Computed values

r2SCAN gives HfCu2Ag intermetallic (Fm-3m) an ω_p of 5.18 eV, an RMS Fermi velocity of 5.40 ×10⁵ m/s and a ρ·λ of 10.5 ×10⁻¹⁶ Ω m². r2SCAN+rVV10 gives CaGa2Se4 (I422) an absolute value of the nuclear quadrupole coupling constant of gallium of 5.84 MHz, a highest zero-field quadrupole resonance frequency of the Ga nuclei of 3.15 MHz, a V_zz at the Se nucleus of -21.2 ×10²¹ V/m² and a η_Q(Se) of 0.39. r2SCAN predicts that lanthanum gallium oxide (La3GaO) (P4/mmm) has a shear modulus G of 20.9 GPa, a Young's modulus E of 55.9 GPa, a Poisson coefficient of 0.34, a calculated density of 6.84 g/cm³, a bulk modulus of 55.6 GPa and a universal anisotropic index of 2.2. r2SCAN predicts that LaRhCuGaSn (P4/nmm) has an absolute value of the nuclear quadrupole coupling constant of gallium of 28.3 MHz, a highest zero-field quadrupole resonance frequency of the Ga nuclei of 14.1 MHz, a V_zz at the Sn nucleus of 1.68 ×10²¹ V/m² and a η_Q(Sn) of 0.00. r2SCAN+U predicts that BaCo3V2O10H2 (R-3m) has a V_zz at the H nucleus of 2.98 ×10²¹ V/m², a η_Q(H) of 0.00, an absolute value of the nuclear quadrupole coupling constant of hydrogen of 0.206 MHz and a highest zero-field quadrupole resonance frequency of the H nuclei of 0.154 MHz. r2SCAN gives Sr3SiH2 (Cmcm) a r2SCAN-calculated gap in the absence of spin-orbit effects of 0.61 eV. r2SCAN predicts that LaPdSn5 intermetallic (P4/mmm) has a formation energy from the elements of -0.39 eV atom⁻¹. r2SCAN predicts that NbW2 intermetallic (Fmmm) has a formation energy from the elements of -0.05 eV atom⁻¹. r2SCAN gives titanium sulfide (TiS) (Pnma) a bulk modulus of 132 GPa. r2SCAN gives Cu2ZnO4 (R3m) a total magnetic moment per atom of 0.00 μ_B/atom. r2SCAN gives lanthanum vanadium silicide (LaVSi3) (P6_3/mmc) an imaginary part of the interband dielectric function at 0.5 eV of 16, an imaginary part of the interband dielectric function at 0.75 eV of 13, an imaginary part of the interband dielectric function at 1 eV of 25, an imaginary part of the interband dielectric function at 1.25 eV of 26, an imaginary part of the interband dielectric function at 1.5 eV of 22 and an imaginary part of the interband dielectric function at 2 eV of 25. r2SCAN+rVV10 gives sodium yttrium bromide (NaYBr4) (P2/m) an average volume per atom of 31.4 Å³ per atom.